Calculated properties

| compound | theory | remark | Ea (exchange mechanism, adatom with surface atom) [eV] |
|---|---|---|---|
| single Ru adatom on the Ta(110) surface alloy with 25 at.% Sb in the outermost layer | RPBE | not checked against measurements; the adatom is metastable, as it's lower once it enters or rearranges the surface; probably depends on the cell's size; the added element's arrangement is assumed | 0.583 |